Calculated properties

Compound; Symmetry; Case; Theory; Result
B1 yttrium monoselenide; -; -; r2SCAN; "theoretical density 5.84 g cm⁻³; formation energy ΔE_cp relative to the most competing phases -27 meV/atom; cohesive energy per atom 5.33 eV atom⁻¹; total density of states (TDOS) at E_F 0.50 per eV per atom"
ZnInIO6; P42nm; (110) surface; r2SCAN+rVV10; "semilocal ionization energy 8.55 eV; semilocal EA 7.04 eV"
CrFeP2; Pmc21; -; r2SCAN; formation enthalpy -0.47 eV atom⁻¹
La3Pd4Zn4; Immm; -; r2SCAN; formation enthalpy -0.72 eV atom⁻¹
LiBeP; P4/nmm; -; r2SCAN; formation enthalpy -0.67 eV atom⁻¹
Pt2Ge; Fm-3m; -; r2SCAN; total magnetic moment per atom 0.00 Bohr magnetons per atom
PdPtSi; C2/m; -; r2SCAN; average volume per atom 15.4 Å³ per atom
In2PAs on AlGa3AsSb3 at +0% strain, cation first; -; -; PBEsol; absolute value of the barrier strain 0.436 %
K4Na5Lu9O18; C2/m; -; PBEsol; formation enthalpy -2.82 eV atom⁻¹
GaRhCl6; Pnn2; no spin; r2SCAN; formation enthalpy -1.04 eV atom⁻¹
TiV2Ru5Ge2 (0001); R-3m; -; RPBE; E_ad of N using RPBE -0.93 eV
ScMg2Al20; Amm2; -; r2SCAN; formation enthalpy -0.03 eV atom⁻¹